When an inhibitor layer of (diethylamino)trimethylsilane (bound by SiMe3(NEt2) → SiC7H18N* + ½ H2) on clean Cu(111) surface (1.48 nm² cell, 0.7 molecules per nm²) is calculated with r2SCAN+rVV10 (remark: this layer may not form), the Bader charge of the largest adsorbed moiety of a molecule, averaged over the molecules is 0.56 e and the change in the cell's dipole moment from the uninhibited surface (positive if its positive end points outward) is 1.37 e Å.

When an inhibitor layer of pyridine (bound by pyridine + H* → C5H6N*) on amorphous WO3 with 4.1 OH per nm² (a model of tungsten's native oxide) (1.46 nm² cell, 0.7 molecules per nm²) is calculated with r2SCAN+rVV10 (remark: one patch of a glass that a learned potential made; this layer may not form), the Bader charge of the largest adsorbed moiety of a molecule, averaged over the molecules is 0.92 e and the change in the cell's dipole moment from the uninhibited surface (positive if its positive end points outward) is 0.95 e Å.